Calculated properties

| Compound | Case | Theory | Result |
|---|---|---|---|
| gaseous Nb(NEt2)2⁺ | triplet, rearranged, cation of: bis(diethylamido)niobium | ωB97X-D3(BJ) | Hirshfeld charge on Nb 0.69 e; net Hirshfeld spin population at the Nb site 1.84 |
| gaseous NbI3 | name: niobium triiodide | ωB97X-D3(BJ) | Hirshfeld charge on Nb 0.40 e; lowest Hirshfeld partial charge on any I atom -0.15 e; highest net charge on an individual iodine atom from Hirshfeld population analysis -0.10 e; net Hirshfeld spin population at the Nb site 1.83; minimum I atomic spin population (Hirshfeld) 0.01; maximum Hirshfeld atomic spin population for I 0.08 |
| gaseous Nb(NtBu)F3⁻ | doublet, anion of: (tert-butylimido)trifluoroniobium | ωB97X-D3(BJ) | Hirshfeld charge on Nb 0.66 e; Hirshfeld charge on the NtBu ligand -0.53 e; lowest Hirshfeld partial charge on any F atom -0.40 e; highest net charge on an individual fluorine atom from Hirshfeld population analysis -0.37 e; net Hirshfeld spin population at the Nb site 0.86; Hirshfeld spin on the t-butylimido ligand 0.04 |
| gaseous NbF4(NHMe) | name: tetrafluoro(methylamido)niobium | ωB97X-D3(BJ) | Hirshfeld charge on Nb 1.07 e; lowest Hirshfeld partial charge on any F atom -0.26 e; highest net charge on an individual fluorine atom from Hirshfeld population analysis -0.25 e; Hirshfeld charge on the methylamido ligand -0.06 e |
| gaseous Nb(NtBu)(NEt2)3⁺ | doublet, cation of: (tert-butylimido)tris(diethylamido)niobium (TBTDEN) | ωB97X-D3(BJ) | Hirshfeld charge on Nb 0.77 e; Hirshfeld charge on the NtBu ligand -0.16 e; least positive Hirshfeld charge on one diethylamido ligand -0.01 e; most positive Hirshfeld charge on one diethylamido ligand 0.37 e; net Hirshfeld spin population at the Nb site -0.06; Hirshfeld spin on the t-butylimido ligand 0.12 |
| gaseous NbH4 | name: niobium tetrahydride | ωB97X-D3(BJ) | Hirshfeld charge on Nb 0.67 e; per-atom H Hirshfeld charge -0.17 e; net Hirshfeld spin population at the Nb site 0.95; Hirshfeld spin population on each H atom 0.01 |
| gaseous Nb(SH)⁺ | quartet, cation of: (sulfanyl)niobium | ωB97X-D3(BJ) | Hirshfeld charge on Nb 0.99 e; Hirshfeld charge on the SH ligand 0.01 e; net Hirshfeld spin population at the Nb site 2.96; Hirshfeld spin population on the sulfanyl ligand 0.04 |
| gaseous NbMe⁺ | quartet, cation of: methylniobium | ωB97X-D3(BJ) | Hirshfeld charge on Nb 1.00 e; Hirshfeld charge of the methyl ligand 0.00 e; net Hirshfeld spin population at the Nb site 2.93; methyl Hirshfeld spin population 0.07 |